| formula | space group | system | method | result |
|---|---|---|---|---|
| Ni₃Nb₂Ti | P4/mmm | - | r²SCAN | unit-cell edge length a 2.744 Å; cell parameter along the c axis 10.95 Å; mass per unit volume 8.257 g/cc; mean nearest-neighbour (NN) spacing 2.633 Å; mean Ni–neighbor distance (14 nearest neighbors) 2.828 Å |
| RhLaH₆ | R3̄m | - | SG4 | elastic-constant Debye temperature TD 464.3 K |
| Al₂InSb₃ | Imm2 | - | r²SCAN | theoretical minimum direct energy gap 1.289 eV |
| Ba2In3Ge | R-3m | - | LDA | E_form -0.57 eV per atom |
| Pt₂TiS₂Se₄ | P3m1 | - | rVV10 | E_form -0.65 eV per atom |
| BiAu₂In | Pmmn | - | GGA-PBEsol | B0 89 GPa |
| Zr₂HfSe₃Te₃ | P3m1 | pressure: 3 GPa | r2SCAN+D3(BJ) | unit-cell edge length a 3.783 Å; cell parameter along the c axis 18.77 Å; mass per unit volume 7.001 g/cc; mean nearest-neighbour (NN) spacing 2.752 Å; d_min(Hf–first shell) 2.666 Å; distance from Hf to its farthest first-shell neighbor 2.667 Å |
| ordered Hf₀.₂₅Zr₀.₂₅Ti₀.₅S₂ | P3m1 | uniaxial strain ε = -2% along [112̄0] | MACE-MPA-0+D3(BJ) (machine-learned potential) | volume 20.2 A^3/atom |